- Heusler ScCu2Ga (space group Fm-3m): r2SCAN formation energy -0.40 eV/atom
- InWO4 (space group P-1): r²SCAN+rVV10 formation energy -2.09 eV/atom
- Pd15TiSe32 (space group P1): r2SCAN formation energy -0.34 eV/atom
- GaBr (space group Cmcm): optB86b-vdW formation energy -0.59 eV/atom
- Sr(SH)Br (space group P63mc): r²SCAN+rVV10 formation energy -1.56 eV/atom
- Sc3SnB (space group Pm-3m): PBEsol formation energy -0.64 eV/atom
- Ag2SnTe2Se (space group Cmc2_1): r²SCANh formation energy -0.23 eV/atom
- CaGaP (space group P4/nmm): r2SCAN formation energy -0.83 eV/atom
- W2N3 (space group P6_3/mmc): r²SCAN+D4 formation energy -0.23 eV/atom
- cubic ZrV2O7 (space group Pa-3): r2SCAN formation energy -2.89 eV/atom
- Y3Ru2Au (space group P4/mmm): r2SCAN formation energy -0.56 eV/atom
- Lu7Y8MnO16(O2)8 (space group P1): r2SCAN formation energy -3.09 eV/atom
- LaTe2 (space group Pma2): r²SCAN+rVV10 formation energy -1.64 eV/atom
- MgZn2(AsO4)2 (space group P21/c): HSE06 formation energy -1.69 eV/atom
- IrZnIn (space group Pmmm): r2SCAN formation energy -0.28 eV/atom
- Sc4Nb4(PO4)8(SO4)3(SeO4) (space group P1): r²SCANh formation energy -2.50 eV/atom
- CuBC4N4 (space group P-43m): r2SCAN formation energy 0.21 eV/atom
- ZrAu3 (space group Pmmn): r2SCAN formation energy -0.55 eV/atom
- PbHfO3 (space group I4/m): HSE06 formation energy -2.52 eV/atom
- BaLa2Ta2N6 (space group I4/mmm): r2SCAN formation energy -1.49 eV/atom
- LiB (space group R-3m): r²SCAN+rVV10 formation energy -0.18 eV/atom
- Pr7ScNi8Bi8 (space group F-43m): HSE06 formation energy -0.81 eV/atom
- Ba2Cu4ThO8 (space group Cmmm): r2SCAN formation energy -2.01 eV/atom
- CuIn2AsSe2 (space group I-4m2): r²SCAN+rVV10 formation energy -0.47 eV/atom